Simulation summary

crystal & symmetry & functional & lattice thermal conductivity in its best direction at 300 K by the Boltzmann equation in r2SCAN [W/(m K)] \\
\hline
monoclinic Mg₃Te₂Se & Cc & r²SCAN+rVV10 & 9.07 \\
monoclinic Ga2S3 & Cc & DFT-r2SCAN & 10.74 \\
tetragonal Al₂SiS & I4̄2d & DFT-r2SCAN & 24.14 \\
orthorhombic NaAs & P2₁2₁2₁ & DFT-r2SCAN & 1.09 \\